Calculations on murdochite-type Mg6MnO8 with r2SCAN+U yield a max. atomic moment of 2.65 μ_B, a saturation magnetic polarisation J_s of 0.00 T and an energetic preference for ferromagnetism over the lowest-lying alternative ordering of -2 meV per magnetic atom.

Calculations on AlFe2 in P-3m1 with r2SCAN meta-GGA yield a max. atomic moment of 2.55 μ_B, a saturation magnetic polarisation J_s of 1.51 T, an unsigned degree of spin polarisation at E_F of 16 % and an energetic preference for ferromagnetism over the lowest-lying alternative ordering of 111 meV per magnetic atom.

With r2SCAN meta-GGA, we obtain for Y2Mn2Si2C in C2/m a max. atomic moment of 2.45 μ_B, a saturation magnetic polarisation J_s of 0.00 T, an unsigned degree of spin polarisation at E_F of 0.00 % and an energetic preference for ferromagnetism over the lowest-lying alternative ordering of -130 meV per magnetic atom.

Calculations on Ni7Ti6 in I4/mmm with r2SCAN meta-GGA yield a max. atomic moment of 0.56 μ_B, a saturation magnetic polarisation J_s of 0.00 T, an unsigned degree of spin polarisation at E_F of 0.00 % and an energetic preference for ferromagnetism over the lowest-lying alternative ordering of -15 meV per magnetic atom.

With r2SCAN+U, we obtain for CrGaNiO4 in P4122 a max. atomic moment of 2.43 μ_B, a saturation magnetic polarisation J_s of 0.00 T and an energetic preference for ferromagnetism over the lowest-lying alternative ordering of -8 meV per magnetic atom.

With r2SCAN+U, we obtain for HfO6V2 in Pbcn a max. atomic moment of 0.78 μ_B, a saturation magnetic polarisation J_s of 0.25 T and an energetic preference for ferromagnetism over the lowest-lying alternative ordering of 1 meV per magnetic atom.

Calculations on Y3VO6 in Ia-3 with r2SCAN+U+rVV10 (remark: the magnetic order is undecided) yield a max. atomic moment of 1.61 μ_B, a saturation magnetic polarisation J_s of 0.17 T and an energetic preference for ferromagnetism over the lowest-lying alternative ordering of 0.0 meV per magnetic atom.

Calculations on DyFeO3 (dysprosium orthoferrite) in Pm-3m with r2SCAN+U (remark: 4f moments left out) yield a max. atomic moment of 3.84 μ_B, a saturation magnetic polarisation J_s of 0.00 T and an energetic preference for ferromagnetism over the lowest-lying alternative ordering of -377 meV per magnetic atom. In the lab, DyFeO3 (orthorhombically distorted perovskite, Pnma) shows a saturation magnetisation of 0.01281 T.

Calculations on As4FeNi in P21/c with r2SCAN meta-GGA yield a max. atomic moment of 1.07 μ_B, a saturation magnetic polarisation J_s of 0.00 T, an unsigned degree of spin polarisation at E_F of 0.00 % and an energetic preference for ferromagnetism over the lowest-lying alternative ordering of -48 meV per magnetic atom.

With r2SCAN meta-GGA, we obtain for NiCu3 in Cmmm (remark: the magnetic order is undecided) a max. atomic moment of 0.40 μ_B, a saturation magnetic polarisation J_s of 0.09 T, an unsigned degree of spin polarisation at E_F of 21 % and an energetic preference for ferromagnetism over the lowest-lying alternative ordering of 0.0 meV per magnetic atom.

With r2SCAN meta-GGA, we obtain for Ca2NaO6Os in P21/c (remark: the magnetic order is undecided) a max. atomic moment of 0.42 μ_B, a saturation magnetic polarisation J_s of 0.09 T, an unsigned degree of spin polarisation at E_F of 100 % and an energetic preference for ferromagnetism over the lowest-lying alternative ordering of 3 meV per magnetic atom.

Calculations on Sc2CuSe in Pnma with r2SCAN meta-GGA (remark: the magnetic order is undecided) yield a max. atomic moment of 0.08 μ_B, a saturation magnetic polarisation J_s of 0.05 T, an unsigned degree of spin polarisation at E_F of 5 % and an energetic preference for ferromagnetism over the lowest-lying alternative ordering of 1 meV per magnetic atom.